Computed values

GaAl₅As₆ (Pmm2), +1.2% biaxial strain in the (001) plane
functional: PBEsol
softest optical mode frequency at q = 0 (negative if unstable): 62.87 1/cm

zirconium germanate (Cmmm)
functional: PBEsol
softest optical mode frequency at q = 0 (negative if unstable): 122.7 1/cm
⟨ε_∞⟩: 4.937
zero-frequency electronic refractive index (directional average): 2.222

Mg₃Y₂O₆ (R3m)
functional: MACE-MPA-0 (machine-learned potential)
softest optical mode frequency at q = 0 (negative if unstable): 63.90 1/cm

Na₂ZrSeO₆ (R-3)
functional: MACE-MPA-0 (machine-learned potential)
softest optical mode frequency at q = 0 (negative if unstable): 59.41 1/cm

Hf₄Ta₄Ti₇Mn (P-43m)
functional: SevenNet-l3i5 (machine-learned potential)
softest optical mode frequency at q = 0 (negative if unstable): 41.96 1/cm

Sc₂Rh₄ZnAl (P4/mmm)
functional: HSE06
softest optical mode frequency at q = 0 (negative if unstable): 127.2 1/cm

LiHg₂GaTe₄ (I-42m)
functional: PET-OMat-S (machine-learned potential)
softest optical mode frequency at q = 0 (negative if unstable): 25.90 1/cm

LaCoPb (P4/nmm)
functional: LDA
softest optical mode frequency at q = 0 (negative if unstable): 31.53 1/cm

Pd₂Ga₃ (P6₃/mmc)
functional: HSE06
softest optical mode frequency at q = 0 (negative if unstable): 65.33 1/cm

CsBiS₂ (R3m)
functional: HSE06
softest optical mode frequency at q = 0 (negative if unstable): 30.40 1/cm

Sn3Ge2Si3 (P3m1)
functional: GFN1-xTB (tight binding)
softest optical mode frequency at q = 0 (negative if unstable): 15.16 1/cm

Ni4Cu5In3 (P3m1)
functional: MACE-MPA-0 (machine-learned potential)
softest optical mode frequency at q = 0 (negative if unstable): 43.60 1/cm

Co3Zn2B2 (Cmmm)
functional: MACE-MPA-0 (machine-learned potential)
softest optical mode frequency at q = 0 (negative if unstable): 106.0 1/cm

MgY₂S₃ (P-3m1)
functional: PET-OMat-S (machine-learned potential)
softest optical mode frequency at q = 0 (negative if unstable): 121.6 1/cm

lanthanum oxyorthosilicate (C2/c), +1.5% biaxial strain in the (001) plane
functional: PBEsol
softest optical mode frequency at q = 0 (negative if unstable): 54.06 1/cm
⟨ε_∞⟩: 3.573
zero-frequency electronic refractive index (directional average): 1.890
experiment: unstrained La2SiO5 (P21/c): refractive index 1.875 (at 589 nm, greatest principal value)

Fe5Sn4Si (P4/mmm)
functional: PBEsol
softest optical mode frequency at q = 0 (negative if unstable): 40.03 1/cm